DFT results

optB88-vdW//rev-vdW-DF2 run on reaction Ir(MeCp)(cod)* → Ir(MeCp)* + cod* on Ir(211) precovered with 7.7 O per nm², 1.82 nm² cell, cod: 1,5-cyclooctadiene (remark: the same calculation in rev-vdW-DF2 missed its lab check on clean surfaces' barriers; DFT didn't follow the whole path; it binds differently on the clean surface; the clean surface's value is doubtful) finished: ΔΔE_TS (covered − clean, each vs. gas phase) = 1.86 eV
r²SCAN run on ZrSiO4 in #141, oxygen-site nitrogen adjacent to zirconium-site yttrium, most favourable atomic arrangement for each defect charge (remark: the pair may not be bound; not checked against measurements) finished: acceptor ionization energy (0/-) = 1.22 eV, ∂(ε(0/-1) − E_VBM)/∂P = 2 meV/GPa, pressure coefficient of the (0/-1) transition level relative to the conduction band, as depth below the CBM = 26 meV/GPa
ωB97M-V//ωB97X-D3(BJ) run on gaseous Pt(OH)(Me-amd), name: (N,N'-dimethylacetamidinato)(hydroxo)platinum (remark: not checked against measurements; spin-contaminated) finished: vertical detachment energy of the isomerized anion = 2.76 eV
r²SCAN run on amorphous In-Zn oxide (In:Zn = 1:3), O atom (bonded to 2 In and 2 Zn; 3.31 Å from the defect) at interstitial H (charge -1; as H on metal; nearest metals Zn at 1.6 Å, In at 1.9 Å, Zn at 2.7 Å, Zn at 3.0 Å and Zn at 3.1 Å) (remark: not checked against measurements; a learned potential made the glass; usually not the lowest form at this charge; without the cell's charged background, about 0.2 eV higher per unit of positive charge; with the core hole its sign may differ) finished: initial-state contribution to the O 1s binding energy shift from the average over O atoms in the defect-free film = -0.04 eV, initial-state O 1s core-level binding energy shift relative to the same atom in the defect-free structure = -0.04 eV
HISS run on anatase (TiO2), titanium-site magnesium, net magnetization 1 μB (q = +1), 0 μB (q = 0) (remark: the same atoms are lower as another defect; such values missed their lab check) finished: Franck–Condon energy EFC in final charge state +1, from the ground-state geometry of initial charge state 0 = 1.62 eV, Huang–Rhys factor in charge state +1, starting from the geometry of charge state 0 = 36, ħΩ (charge +1, +1/0 configuration coordinate) = 40 meV, Franck–Condon energy EFC in final charge state 0, from the ground-state geometry of initial charge state +1 = 1.75 eV, Huang–Rhys factor in charge state 0, starting from the geometry of charge state +1 = 36, ħΩ (charge 0, +1/0 configuration coordinate) = 45 meV
HSE06 on r²SCAN geometries run on amorphous In-Zn oxide (In:Zn = 5:1), In atom (bonded to 6 O at 2.16 to 2.32 Å), defect-free, quenched sample 5 (remark: such values missed their lab check, which had only other elements; a learned potential made the glass; the sign means little, as η is near 1) finished: quadrupole coupling constant C_Q of ¹¹⁵In = -131 MHz
PBEsol run on Zn diffusion along the coincidence interface of Cu(111) with Ta-terminated WC-type TaN(0001), 4:3 lattice match, 30° rotation, strains of -0.6% and -0.6% in TaN (remark: the same calculation in r2SCAN missed its lab check; an idealized interface) finished: E_seg relative to the most stable bulk Cu site (negative = bound) = -0.03 eV
r²SCAN+rVV10 run on short-circuited TaN(111)/Hf0.5Zr0.5O2(001)/TaN(111) capacitor with a polar Pca2_1 film and Ta-terminated electrodes, 8 cation planes thick, ordered alloy, rock-salt TaN strained to fit the film, abrupt single-domain model, polarization counted from cubic fluorite, with 1/2 O removed and 1/2 F added for each outermost cation at its top interface, polarized away from the top interface, at the interface that the polarization points toward (remark: not checked against measurements) finished: interfacial Hf–Ta contact density (Hf in the film, Ta in the electrode) = 13.9 per nm², shortest contact distance between film Hf and electrode Ta atoms = 2.91 Å, interatomic distance averaged over Hf(film)···Ta(electrode) contacts = 3.30 Å
r²SCAN run on inverse spinel Zn2SnO4 in #91, interstitial fluorine (remark: the guest may have taken a host atom's site) finished: Q_Bader(F), q = +2 = -0.79 e, Q_Bader(F), q = +1 = -0.79 e
HSE06 run on ZnTe in #216, zinc-site cadmium, atoms exchanged with reservoirs of the pure elements (remark: not checked against measurements) finished: formation energy with the Fermi level at midgap = 0.28 eV, q minimizing the formation energy E_f(q) at EF = Eg/2 above the VBM = 0.00 e, energy of formation for net charge 0 with the electron chemical potential at the VBM = 0.28 eV
optB86b-vdW run on an antiparallel bilayer of H-WTe2 on PtS2 sliding from AbC AcA to AbC BaB stacking, sites lettered from the bottom, anions in capitals, strained to a common lattice (remark: not checked against measurements) finished: lattice constant = 3.535 Å, Δ(V_vac,top − V_vac,bottom) = -196.6 mV, out-of-plane 2D switchable polarisation (magnitude of ΔPz/2) = 0.871 pC/m
RPBE+D4 run on O diffusion along the coherent interface of Cu(111) with two sheets of h-BN, matched at 1:1 surface cells, rotated by 0°, BN strained by 0.7% and 0.7% (remark: the same calculation in r2SCAN missed its lab check; an idealized interface) finished: E_seg relative to the most stable bulk Cu site (negative = bound) = -2.43 eV